Simulation summary

- otherwise H-covered Si(001)-2×1, band of the twist of BH2 bonded to two Si (one mode per cell) at the reacting site after the step BH3(g) → BH2* + H* (at neighbouring atoms of two dimers in one row (bare Si and bare Si)), 2.4 nm² cell: r2SCAN+rVV10 (remark: the product may have lower forms) harmonic wavenumber 545 cm-1, harmonic wavenumber with D in place of H 395 cm-1
- ferroelectric orthorhombic hafnium oxide, complex of lanthanum substituting for hafnium and nitrogen substituting for oxygen (LaHf–NO), charge 0, at a 4-fold site of O, C1 symmetry, local vibrational mode: the only one, mainly a stretch of O-N: PBEsol at r2SCAN's lattice (remark: its lab check passed, but had no case like this; the structure may be metastable in r2SCAN; may lie within the host's longitudinal optical band) harmonic wavenumber 810 cm-1
- α-cristobalite SiO2(101) with 4.9 single silanols per nm², loss peak (mostly the symmetric C-H stretch of CH3 bonded to Si) in the infrared difference spectrum (after less before, reacting groups only, field normal to the surface, 20 cm-1 line width) of the step O-SiMe3* + MgCp2 → O-Mg(C5H5)* + Si(C5H5)Me3 (earlier: SiMe3(NMe2) binds at O-H and loses NMe2 as HNMe2), 1.6 nm² cell: r2SCAN+rVV10 (remark: such values missed their lab check in r2SCAN+rVV10; the product may have lower forms) harmonic wavenumber 3010 cm-1
- Ru(0001), with a quarter layer of O in hcp hollows (2×2), band of the symmetric Ru-O stretch of O bonded to three Ru (4 modes per cell), 1.0 nm² cell: rev-vdW-DF2 (remark: such values missed their lab check in r2SCAN+rVV10) harmonic wavenumber (intensity-weighted mean) 522 cm-1
- bare amorphous InGaZnO4, band of the symmetric Zn-O stretch of O bonded to Al and two Zn (one mode per cell) at the reacting site after the step AlMe2* → AlMe* + Me* (earlier: AlMe3 monomer dissociates at its bond to Me), 1.2 nm² cell: r2SCAN+rVV10 (remark: such values missed their lab check in r2SCAN+rVV10; one small patch, and a learned potential made the glass; the product may have lower forms; less sure, as it couples to atoms that were held) harmonic wavenumber 393 cm-1, harmonic wavenumber with D in place of H 385 cm-1
- bare Mo(110), band of the antisymmetric C-H stretch of CH3 bonded to N (2 modes per cell) at the reacting site after the step NMe2* → MeN=CH2* + H* (earlier: NMe2 is adsorbed alone), 1.1 nm² cell: PBEsol (remark: such values missed their lab check in r2SCAN+rVV10; the product may have lower forms) harmonic wavenumber (intensity-weighted mean) 2999 cm-1
- (0001)-oriented β-Si₃N₄ with 6.0 NH₂ and 6.0 NH surface species per nm², band of the N-H stretch of weakly hydrogen-bonded NH bonded to two Si (one mode per cell) at the reacting site after the step N-H* + SiHCl3 → N-SiHCl2* + HCl, simulation cell of 1.5 nm²: r2SCAN+rVV10 (remark: such values missed their lab check in r2SCAN+rVV10; the product may have lower forms) harmonic wavenumber 3477 cm-1, harmonic wavenumber with D in place of H 2539 cm-1